According to PET-MAD, on structures that it relaxed and DFT didn't, the (210) surface plane of ScPtZn [Pnma] (remark: on (210), nearest to Pt and Sc) has a dissociative adsorption energy of CH4 with fragments on neighboring sites, relaxed and evaluated with a machine-learned potential of -0.03 eV. At the PET-MAD, on structures that it relaxed and DFT didn't level, the (110) surface of NiAsP [Pmn21] (remark: on (110), nearest to Ni and P) shows a dissociative adsorption energy of CH4 with fragments on neighboring sites, relaxed and evaluated with a machine-learned potential of 0.27 eV.